Simulation summary

Formula	Space group	Case	Functional	Result
GaBa	I4/mmm, No. 139	(100)-oriented surface, 7.3 Å thin film	hybrid DFT (HSE06)	computed bandgap 0.00 eV
In3CuCo	P3m1, No. 156	indium-site aluminum (next to 3 Co and 3 Cu), on 1 of 18 sublattice sites	SG4	substitutional energy -0.54 eV
Al4ScN5	I-4m2, No. 119	neutral aluminum vacancy (site 1 of 2), 50-site supercell, all Δμ = 0 relative to the elemental phases	hybrid DFT (HSE06)	formation enthalpy 9.46 eV
Ge6Si5C3	Cm	neutral Si vacancy (site 5 of 5), 28-atom cell	DFT (r2SCAN)	mean radial shift ⟨Δr⟩ of the defect's first neighbours (negative if inward) -0.513 Å; largest atomic shift in the host crystal 1.689 Å
NiPd2CoFeMn3	C2/m, No. 12	-	MACE-MPA-0 (machine-learned potential)	GH 44.42 GPa; VRH Young's modulus 122.3 GPa; highest Γ-point phonon frequency of the simulation cell 278.7 cm-1; ν_VRH 0.377; aggregate compressional wave velocity VP 5.181 km s⁻¹; S-wave velocity of the polycrystalline material 2.305 km s⁻¹
Ga2Ru2Sc	P4/mbm, No. 127	gallium-site germanium, on 1 of 12 sublattice sites	hybrid DFT (HSE06)	substitutional energy 0.10 eV
CuLa3GeS7	P6_3, No. 173	sulfur-site phosphorus (site 2 of 3), on 1 of 14 sublattice sites	r²SCAN+D3(BJ)-ATM	substitutional energy 2.96 eV
Al4InN5	I-4, No. 82	(100)-oriented surface, 14.2 Å thin film	DFT (r2SCAN)	surface energy 3.64 J/m2
Na2CaGeBr6	R3	Se substituting for Br (site 1 of 2), 1 in 18	r²SCAN+D3(BJ)	net μ_spin per cell 1 μB; maximum atom-resolved spin moment 0.236 μB
AgNa2Cl3	I4/mmm, No. 139	(110)-oriented surface, 11.1 Å thin film	TASK	electron affinity (EA) 1.37 eV
MgPd3P	P21/m	-	r²SCAN+rVV10	cell volume per atom 15.4 Å³ per atom
NbRh2Al	-	(110) film, about 8 Å thick, with Cd for the outermost Al	BEEF-vdW	work function 4.64 eV
GaInP2	Cm, No. 8	neutral gallium vacancy (site 2 of 2), 32-site supercell, all Δμ = 0 relative to the elemental phases	DFT (r2SCAN)	formation enthalpy 4.86 eV
BaAuIn2Ge	I4mm	-	hybrid DFT (HSE06)	density of states within about 0.4 eV of the Fermi energy 0.284 states/eV per atom
PtHf2S3Se3	-	selenium-site phosphorus (site 1 of 3) in a sheet, on 1 of 9 sublattice sites	DFT-PBEsol	computed max. energy gap near EF 0.499 eV; computed energy of the lowest unoccupied state relative to the highest occupied state 0.000 eV
Bi3Te2Se2	C2/m	(001) surface, 14.8 Å film	TASK	work function 3.62 eV